DFT results

Within r2SCAN+rVV10, the reaction O-Zr(C5H5)(OH)2* + H2O → O-Zr(OH)3* + CpH (co-reactant's ligand exchange; following O-H* + ZrCp(NMe2)3 → O-Zr(C5H5)(NMe2)2* + HNMe2 and then O-Zr(C5H5)(NMe2)2* + H2O → O-Zr(C5H5)(NMe2)(OH)* + HNMe2 and then O-Zr(C5H5)(NMe2)(OH)* + H2O → O-Zr(C5H5)(OH)2* + HNMe2; the grafted Zr is bonded to one O of the surface) on (101)-oriented alpha-cristobalite SiO2 with a silanol number of 4.9 OH/nm2 (all single silanols) (1.63 nm² cell) is found to have a ZPVE correction to ΔE‡ referenced to the adsorbed reactants of -0.17 eV, a zero-point energy correction to the transition-state energy relative to the separated reactants of -0.05 eV, a zero-point vibrational energy (ZPVE) correction to the adsorption energy prior to reaction of 0.12 eV and a ZPE contribution to ΔE_rxn (separated products relative to separated reactants) of 0.01 eV.
The etch step (*Si)2(*SiF)SiF → the surface without it + SiF2(g) (SiF2 leaving, with its neighbour's F; doped with P; P in place of a subsurface Si, two bonds from the site) on (2×1)-reconstructed Si(100) surface with each dimer atom capped by a single F (1.18 nm² cell) was studied in r2SCAN+rVV10 (remark: a state is metallic, and so sensitive to the k-mesh; the saddle may be that of another motion), where its ZPVE correction to the barrier height equals -0.12 eV.
The reaction SiH2CH3* + H* → SiH2* + CH4(g) (elimination from an adsorbed fragment; the group's CH3 leaves with the other site's H) at two bonded surface atoms (Ge-SiH2CH3 and Ge-H) on H-covered Ge(110) surface, apart from the reacting sites (1.36 nm² cell) was studied in r2SCAN+rVV10, where its zero-point-energy correction to the energy barrier from the initial state of the path equals -0.09 eV.